Crystal & Symmetry & Case & Theory & Remark & Result \\
\hline
α-quartz SiO2 & P3221 & Be on Si's site, charge -1, spin 1/2, about C1 symmetry, nucleus: Si with 4 O at 1.61 Å, 4.25 Å from the atom with the most spin & DD-PBE0 on HSE06 geometries & the isotropic part lacks core polarization & Fermi-contact hyperfine coupling a for silicon-29 -1.59 MHz; axial component b of the ²⁹Si hyperfine tensor (A∥ = a + 2b) -0.34 MHz \\
amorphous In2O3 (a-In2O3) & - & O atom (neighbours In at 2.09 Å (which has 6 O), In at 2.12 Å (6 O), In at 2.19 Å (5 O); 3.82 Å from the defect) at interstitial H (charge -1; as H on metal; nearest metals In at 1.9 Å, In at 2.1 Å, In at 2.9 Å, In at 3.3 Å and In at 3.4 Å) & r2SCAN & not checked against measurements; a learned potential made the glass; usually not the lowest form at this charge; without the cell's charged background, about 0.2 eV higher per unit of positive charge; with the core hole its sign may differ & initial-state ΔBE(O 1s) vs. the O mean in the defect-free film -0.63 eV; initial-state oxygen 1s core-electron binding energy minus that of the same atom without the defect -0.44 eV \\
PSG with a cation fraction P/(P + Si) of 1/9 (model Si32P4O74) & - & reaction P=O + HCl → P(Cl)-OH of one molecule with one P=O bond, for one 1.45 Å P=O bond chosen for a low-energy transition state, attacked P bonded to 4 O, double-bonded O to 1 P & r2SCAN+rVV10 & barely checked against measurements; the glass is a bond-switching model; probably about 0.2 eV too low, to judge by coupled cluster on molecules; the highest of 2 saddles & TS energy (relative to the isolated molecule and bare glass) 0.71 eV; activation energy Ea from the lowest-energy pre-reaction state at the bond 1.10 eV \\
amorphous In-Ga-O with In:Ga = 1:1 & - & In atom (bonded to 5 O at 2.07 to 2.18 Å), undefected host, quenched structure no. 8 & r2SCAN with semicore states & such values missed their lab check, which had only other elements; a learned potential made the glass & ¹¹⁵In quadrupolar coupling constant C_Q 163 MHz \\
m-zirconium oxide & - & complex formed by a substitutional N impurity at the O site and a substitutional Al impurity at the Zr site, charge -1, spin 1/2, on the O site with 3 Zr at a mean 2.09 Å, about C1 symmetry, nucleus: N with 1 Al at 2.00 Å and 2 Zr at 2.20 to 2.22 Å, part of the defect and with the most spin & HSE06 & this charge is never the stable one & atomic p spin population ρp (PAW sphere) 0.530 electrons \\
amorphous multicomponent oxide with In, Ga and Zn cations in a mole ratio of 2:3:1 & - & In atom (bonded to 5 O; to 6 O without the defect; 2.26 Å from the defect) at an O vacancy (charge +2; the missing O was bonded to 2 In, 1 Ga and 1 Zn; nearest metals In at 2.3 Å, Zn at 2.3 Å, In at 2.9 Å, Ga at 2.9 Å and Ga at 3.4 Å) & r2SCAN & such values missed their lab check, which had only other elements; a learned potential made the glass & ¹¹⁵In quadrupolar coupling constant C_Q -196 MHz; asymmetry parameter η of the electric field gradient tensor 0.68 \\
dangling bond on a Ge atom back-bonded to two Ge and one Si, near the interface between SiO2 and unstrained Si0.25Ge0.75(001) & - & 0.5 Å into the Si0.25Ge0.75 from interface 2, total charge -1, reaction: Ge-H + H in a bond of the channel → bare Ge + H2 & r2SCAN + harmonic transition-state theory & one path at one site in one model; the bonds that change differ from those named; only H's modes are counted, with one too many at the saddle; no tunnelling; the same calculation in HSE06 missed its lab check & forward-rate isotope ratio, H over D, at T = 125 °C 1.3; forward-rate isotope ratio, H over D, at T = 400 °C 1.1 \\
subsurface C_i in Al3Ta(110) (Al termination) & - & C areal density 1.4 nm⁻², energetically preferred site in the top 2.15 Å of the solid & rev-vdW-DF2 & - & height of the carbon atom over the uppermost atoms of the pristine surface -2.51 Å; nearest C–Al separation 2.04 Å; nearest C–Ta separation 2.05 Å; Bader effective charge of C -2.64 e \\
bimolecular gas-phase exchange SiF4 + TiCl4 → SiClF3 + TiCl3F & - & - & transition-state theory with Eckart tunneling on PBE0-D3(BJ)//ωB97X-D3(BJ) & not checked against measurements & log10 of the high-pressure-limit rate constant (cm³ molecule⁻¹ s⁻¹) at 100 °C -27.1; log10 of the high-pressure-limit rate constant (cm³ molecule⁻¹ s⁻¹) at 200 °C -24.3; log10 of the high-pressure-limit rate constant (cm³ molecule⁻¹ s⁻¹) at 300 °C -22.5; log10 of the high-pressure-limit rate constant (cm³ molecule⁻¹ s⁻¹) at 400 °C -21.2 \\
one In atom on free-standing pristine graphene, at 2% biaxial tension & - & - & r2SCAN+rVV10 & this method missed its lab check; may not be converged & −ΔE_ads at the most stable site, relative to the free atom 1.13 eV; energy at the penetration transition state, referenced to the free atom 10.29 eV; relative energy of the deepest site (zero: In atom in its bulk) 1.52 eV; ΔETS for passing through the sheet (ref. bulk In) 12.94 eV \\
alpha-Al2O3 & R-3c & Hf on Al's site next to Zn on Al's site, charge +1, spin 1/2, about C1 symmetry & r2SCAN on HSE06 geometries & HSE06, which gave the structure, may spread the hole too far & net spin magnetization summed over all Al sites -0.01 electrons; net spin magnetization summed over all Hf sites 0.00 electrons; net spin magnetization summed over all O sites 0.89 electrons; net spin magnetization summed over all Zn sites 0.12 electrons \\
β-Ga2O3 (010) surface without adsorbates & - & Cl atom (in CH3AlCl; bonded to Al, and to Ga of the surface) of reacted AlMe2Cl (split into CH3AlCl (on Ga and O) and CH3 (on Ga)), surface coverage 0.73 nm⁻² & r2SCAN ΔSCF on r2SCAN+rVV10 geometries & not checked against measurements; the surface is metastable, as it has a lower form; other products may be lower & Cl 2p3/2 core-level shift vs. gas-phase dimethylaluminum chloride (Cl bonded to Al) 0.53 eV; initial-state part of the Cl 2p3/2 shift (relative to Cl bonded to Al in gaseous AlMe2Cl) 1.99 eV; final-state (screening) part of the Cl 2p3/2 shift (relative to Cl bonded to Al in gaseous AlMe2Cl) -1.46 eV \\
LaF3 (0001) surface & - & ligand transfer F* + Zn(CH3)2 → CH3* + ZnF(CH3), which hands CH3 to a top La atom (originally bonded to 9 F), surface area of 1.33 nm² per cell & RPBE//r2SCAN+rVV10 & not checked against measurements & binding energy of the reactant on the surface before reaction (negative if bound) 0.45 eV; reaction energy before product desorption, relative to the separated reactants 1.75 eV \\
Si/Sn co-substituted Pca2₁ HfO2 (Si on 3.12% of cation sites, Sn on 3.12% of cation sites) & - & fully relaxed at zero stress, one Hf30SiSnO64 special quasirandom structure, uniform switching path that exchanges the polar and spacer layers & r2SCAN & the same calculation in r2SCAN+rVV10 missed its lab check; another path to the same state is lower; real films switch at far lower fields & intrinsic coercive field from the maximum slope of the switching path, forward 13.7 MV/cm; intrinsic coercive field from max. dE/dP along the path, backward switching 13.5 MV/cm \\
Si3N4(0001) (β phase, OH: 6.0 nm⁻², NH: 6.0 nm⁻²) & - & O atom (bonded to C and Al; accepting 2 H bonds from O) of intact adsorbed AlMe2(OiPr), surface coverage 0.67 nm⁻² & r2SCAN ΔSCF on r2SCAN+rVV10 geometries & not checked against measurements; the surface is metastable, as it has a lower form & O 1s BE shift (ref. O bound to C and Al in DMAI vapor) -0.10 eV; initial-state part of the O 1s shift (relative to O bonded to C and Al in gaseous AlMe2(OiPr)) 1.06 eV; final-state (screening) part of the O 1s shift (relative to O bonded to C and Al in gaseous AlMe2(OiPr)) -1.16 eV \\
a-HfO2 with OH at 6.7 per nm², then bromine-substituted (Br for OH, 6.7 per nm²) & - & recoil ejection of HfBr3 from the surface, outward normal recoil on the HfBr3 moiety as a whole, bridging ligands shared with neighbours included, surface coordination 2 Hf-O/1 Br-Hf, Hf 2.07 Å down from the highest atom, 1.19 nm² surface cell, 0 K & r2SCAN & a learned potential made the glass; on a coarse k-mesh that may miss the band edges & calculated Eg (slab, before recoil) 3.97 eV \\
amorphous multicomponent oxide with In, Ga and Zn cations in a mole ratio of 4:1:1 & - & O atom (bonded to 4 In at 2.10 to 2.46 Å), undefected host, quenched structure no. 6 & LAK on r2SCAN geometries & such values missed their lab check; a learned potential made the glass; the sign means little, as η is near 1 & C_Q (e²qQ/h) of ¹⁷O -1.18 MHz \\
bare (001) surface of C54-TiSi2 & - & Zn atom (bonded to 2 C, and to 2 Si and 2 Ti of the surface) of intact adsorbed ZnMe2, surface coverage 0.64 nm⁻² & r2SCAN on r2SCAN+rVV10 geometries & the thin slab distorts; the surface is metastable, as it has a lower form & ground-state q_Bader(Zn) 0.47 e; Bader charge of Zn with the core hole (hole charge included) 0.90 e; adsorbate Bader electron gain in the core-hole state (overstates charge transfer) 0.58 \\
lithium diffusion along the Σ5 (310)[001] symmetric tilt grain boundary in fcc rhodium & - & - & r2SCAN & this method missed its lab check & diffusion barrier of the Li_RhV_Rh pair along [001] 1.10 eV; diffusion barrier of the Li_RhV_Rh pair along [1-30] 1.17 eV \\
a single Bi adatom on Hf(0001) & - & - & transition-state theory on r2SCAN+rVV10 with PBEsol's prefactor & this method missed its lab check on barriers; the slab's magnetism may be an artefact; only a scale, as the barrier is under 3 kT & hopping rate per path in the easiest direction at 250 °C 6.7e+10 s⁻¹; hopping rate per path in the easiest direction at 400 °C 1.2e+11 s⁻¹ \\
Ni_6 cluster on monolayer MoTe2 & - & most stable structure located, not reacted with the substrate & PBEsol & the same calculation in r2SCAN+rVV10 missed its lab check; an atom lies within the surface; rests on an intact structure that is metastable against reacting with the surface & formation energy per atom with respect to bulk metal 1.44 eV; average binding energy per atom of the supported cluster, free-atom reference (positive = bound) 4.01 eV; dissociation energy into adsorbed 4-atom and 2-atom clusters -1.97 eV \\
reaction 1/2 [Cu(Me-amd)]2(g) + 7/6 [AlCl3]2(g) + 7/2 H2(g) → CuAl2(s) + 1/3 AlH2(Me-amd)(g) + 2/3 CH3CHNCH3(g) + 2/3 HCN(g) + 7 HCl(g) & - & Me-amd: N,N'-dimethylacetamidinate & ωB97M(2) with measured sublimation enthalpies and rev-vdW-DF2's formation energy of the solid & the same calculation in ωB97M-V missed its lab check & ΔH_rxn(298 K) 8.90 eV \\
the reaction N2O* → N2* + O* on Ir(111) precovered with 7.8 Cl per nm² & - & 1.03 nm² cell & harmonic transition-state theory on RPBE//rev-vdW-DF2 & the layer rearranges into a higher form than its reference, and a lower one may exist; the search may have missed a lower arrangement of the layer & log10 kf(200 °C) in s⁻¹ -4.2; log10 kf(300 °C) in s⁻¹ -1.7; log10 kf(400 °C) in s⁻¹ 0.1; log₁₀(k_−1/s⁻¹), reverse step, per site with θ = 1 for each reacting adsorbate, T = 300 °C -3.3; log10(reaction probability per collision from the gas) at 300 °C, site blocking by the layer ignored -16.7 \\
the reaction WO(C2H5)F3* → WOF3* + C2H5* on W(110) & - & - & harmonic transition-state theory on optB88-vdW//rev-vdW-DF2 & the same calculation in rev-vdW-DF2 missed its lab check on barriers & log10 kf(200 °C) in s⁻¹ 7.1; log10 kf(300 °C) in s⁻¹ 8.2; log10 kf(400 °C) in s⁻¹ 9.0; log₁₀(k_−1/s⁻¹), reverse step, per site with θ = 1 for each reacting adsorbate, T = 300 °C 0.0 \\
zinc-blende ZnS(110), with one H2S for each top Zn, a third of them split into SH and H & - & band of the S-H stretch of hydrogen-bonded SH2 bonded to Zn (the higher in wavenumber of 2 such; one mode per cell) at the reacting site after the step S-H* + SiMe3(NMe2) → S-SiMe3* + HNMe2, 1.2 nm² cell & r2SCAN+rVV10 & not checked against measurements; the product may have lower forms & absolute IR intensity A per cell (E-field perpendicular to the surface) 0.1 km/mol \\
bare anatase-phase TiO2 (101) substrate & - & Ga atom (bonded to 3 C, and to O of the surface) of intact adsorbed GaEt3, surface coverage 0.86 nm⁻² & PBEsol ΔSCF on r2SCAN+rVV10 geometries & its lab check passed, but had no case like this; its calibration, in a metal, may not carry over & Ga 2p3/2 BE (vs. E_vac of the adsorbate-free surface, one-point calibration to experiment) 1121.14 eV \\
RhF6 adsorbate on RhSi(011) in the MnP structure type (axis setting b < a < c), Si-terminated and precovered with 20.2 Rh atoms per nm² & - & in-plane cell area 1.58 nm² & RPBE//rev-vdW-DF2 & the same calculation in rev-vdW-DF2 missed its lab check on clean surfaces; an adsorbed state may be short-lived & adsorption energy E_ads (negative = bound) -4.40 eV \\
SiMe3(NMe2) adsorbed on GaN(10-10), with one F on each top Ga and one H on each top N & - & molecular adsorption, coverage 1.01 nm⁻² & r2SCAN+rVV10 & not checked against measurements & adsorption energy (negative if bound) -0.73 eV \\
α-PbO2-type TiO2 with 4 Mg for Ti and 8 Sb for Ti in 12 formula units & - & lowest arrangement found, stress-free & r2SCAN+rVV10 & this method missed its lab check; these methods wrongly put other TiO2 phases below rutile; the α-PbO2-type cell's phonons weren't tested & total energy with respect to the rutile phase 177.5 meV per formula unit \\
the reaction 50/3 CuAl2(s) + [Cu(Me-amd)]2(g) → 8/3 Al4C3(s) + 56/3 CuAl(s) + 4 AlN(s) + 9 H2(g) & - & Me-amd: N,N'-dimethylacetamidinate & r2SCAN+rVV10//rev-vdW-DF2 & this method missed its lab check, putting depositions too far uphill & reaction Gibbs energy at 200 °C with all gaseous species at partial pressures of 1 bar -22.50 eV; reaction Gibbs energy at 300 °C with all gaseous species at partial pressures of 1 bar -23.11 eV; reaction Gibbs energy at 400 °C with all gaseous species at partial pressures of 1 bar -23.74 eV \\
bare Si0.5Ge0.5(100) slab with surface dimers buckled in a p(2 × 2) pattern & - & Zn atom (bonded to 2 C, and to Ge of the surface) of intact adsorbed ZnEt2, surface coverage 0.82 nm⁻² & PBEsol ΔSCF on r2SCAN+rVV10 geometries & its lab check passed, but had no case like this; one random arrangement of the alloy; its calibration, in a metal, may not carry over; at best metastable, as a reacted form is lower & Zn 2p3/2 BE (vs. E_vac of the adsorbate-free surface, one-point calibration to experiment) 1026.19 eV \\
As-substituted ZnSe (F-43m, Se-site dopant fraction 6.25%, dopant concentration 1.4×10²¹ cm⁻³) & - & periodic charge-neutral doping, pristine r2SCAN lattice constants, SOC not included & TASK on r2SCAN geometries & not checked against measurements & dopant-induced VB edge shift (host-core reference) 0.313 eV; spectral weight retained by the valence band edge 80 %; As character of the VBM 16 %; conduction-band shift ΔEc relative to the undoped crystal, aligned at the host cores 0.141 eV; spectral weight retained by the conduction band edge 99 %; As character at the bottom of the conduction band 2.8 % \\